When NiO₁₂Sn₃Sr₅ (No. 157) is calculated with r2SCAN, the magnetic moment per atom is 0.10 μ_B/atom.

We ran PBEsol on CoFeMnPd (No. 38) ((001) biaxial strain, ε = +3%) and found that its magnetic moment per atom is 2.22 μ_B/atom.

We ran PBEsol on O₃S₃Ti₂Y₂ (No. 115) and found that its magnetic moment per atom is 0.08 μ_B/atom.

When F₂Fe₂OS₂Sr₂ (No. 139) is calculated with revTPSS, the magnetic moment per atom is 0.88 μ_B/atom.

We ran TPSS on Fe3O4 (Fd-3m) (+1.6% biaxial strain in the (110) plane, other dimensions held) (remark: not the ground state) and found that its magnetic moment per atom is 0.86 μ_B/atom. Measurements on unstrained Fe3O4 (magnetite, Fd-3m) find a saturation moment per atom of 0.586 μB (0 K).

When Nb₄O₁₃Rb₂V₂ (No. 12) is calculated with PBE+U, the magnetic moment per atom is 0.00 μ_B/atom.

When a sheet of NiAsS3 (on the lattice of NiPS3) is calculated with HSEsol, the magnetic moment per atom is 0.40 μ_B/atom.

We ran r2SCAN on Ni₃O₆S (No. 148) and found that its magnetic moment per atom is 0.00 μ_B/atom.